When a C atom (in C4H10AlO; bonded to H, O and 2 C) of the adsorbed product of the step AlMe2(OiPr) → AlMe(OiPr)* + Me* on pristine β-Si3N4(0001) (areal coverage of 0.67 per square nanometer) is calculated with HSE06 ΔSCF on r²SCAN+rVV10 geometries (remark: its lab check passed, but had no case like this; the surface is metastable, as it has a lower form; the product may have lower forms), the C 1s core-level binding energy (CLBE, from the surface's pre-adsorption vacuum level, aligned to one measured peak) is 292.59 eV. We ran HSE06 ΔSCF on r²SCAN+rVV10 geometries on a C atom (in C8H17CoN2; bonded to 3 H and C; C-C 1.50 Å) of the adsorbed product of the step O-H* + Co(iPr-amd)2 → O-Co(iPr-amd)* + HiPr-amd (iPr-amd = N,N'-diisopropylacetamidinato) on α-cristobalite SiO2(101) with 4.9 single silanols per nm² (coverage 0.61 per nm²) (remark: its lab check passed, but had no case like this; the product may have lower forms) and found that its C 1s core-level binding energy (CLBE, from the surface's pre-adsorption vacuum level, aligned to one measured peak) is 290.98 eV.